Simulation summary

Compound	Space group	Theory	Mean atomic volume [Å^3/atom]
Sc3Sb2Te	Immm	HSE06	25.2